At the optB86b-vdW level, 6L MoS2 with AbA-BcB-CaC-AbA-CaC-BcB stacking (stacking order: bottom → top, anions: uppercase) (remark: not checked against measurements) shows a difference in mean electrostatic potential at the atomic sites (layer 2 minus layer 1, counted from the bottom) of -50.2 mV, a difference in mean electrostatic potential at the atomic sites (layer 3 minus layer 2, counted from the bottom) of -59.3 mV, a difference in mean electrostatic potential at the atomic sites (layer 4 minus layer 3, counted from the bottom) of -57.8 mV, a difference in mean electrostatic potential at the atomic sites (layer 5 minus layer 4, counted from the bottom) of 57.7 mV and a difference in mean electrostatic potential at the atomic sites (layer 6 minus layer 5, counted from the bottom) of 50.2 mV.